Computed values

Crystal; Case; Method; Remark; Ru 3d5/2 XPS peak position on a Fermi-referenced binding-energy scale calibrated with one measured line [eV]; Ru 3d5/2 binding energy shift relative to the substrate peak [eV]; Ru 3d5/2 CLS in the initial-state approximation, relative to the substrate peak [eV]; Final-state contribution to the Ru 3d5/2 core-level shift relative to the substrate peak [eV]
adsorbate-free Ru (0001) facet; "surface Ru atom (bonded to 9 Ru, and to W of the adsorbate; 0.1 Å below the adsorbate-free surface's top heavy atom) beside intact adsorbed WF6, 0.99 nm⁻² coverage"; r2SCAN ΔSCF on r2SCAN+rVV10 geometries; its lab check passed, but had no case like this; 279.56; -0.44; -0.60; 0.16